{"compound": "Al4PAs3", "space_group": "I-42m", "method": "PET-OMAD-S (machine-learned potential)", "volume [Å³/atom]": 22.2}
{"compound": "In2GeSiO7", "space_group": "Cm", "system": "+1.2% biaxial strain in the (001) plane", "method": "GGA-PBE", "lattice constant a [Å]": 6.802, "lattice constant b [Å]": 8.970, "lattice constant c [Å]": 4.840, "density [g/cm³]": 5.110, "mean distance to the nearest neighbour [Å]": 1.777, "shortest distance from Ge to its first shell of neighbours [Å]": 1.751}
{"compound": "NaMgBO3", "space_group": "C2/c", "method": "PBEsol+D3(BJ)", "remark": "doubtful: it includes the strain energy of another functional's geometry", "energy of formation [eV/atom]": -2.51}
{"compound": "TiReS4", "system": "2D sheet, -0.75% biaxial strain in its plane", "method": "GGA-PBEsol", "theoretical band gap [eV]": 0.00}
{"compound": "NiGa2S4", "space_group": "C2/m", "system": "+1.5% uniaxial strain along [010], other dimensions held", "method": "rev-vdW-DF2", "net moment [μB/atom]": 0.00}
{"compound": "rock-salt AgCl", "system": "started as P21/m", "method": "GGA-PBEsol", "static permittivity": 12.2, "measured": "static permittivity = 11.1"}
{"compound": "Sb4Bi3I3", "space_group": "C2/m", "method": "GGA-PBE", "density [g/cm³]": 6.550, "mean distance to the nearest neighbour [Å]": 3.063, "lattice constant a [Å]": 24.47, "lattice constant b [Å]": 4.105, "lattice constant c [Å]": 7.934, "β of the conventional cell [°]": 108.0}
{"compound": "BaPbTi2O6", "space_group": "P4/mmm", "method": "WC", "volume [Å³/atom]": 12.3}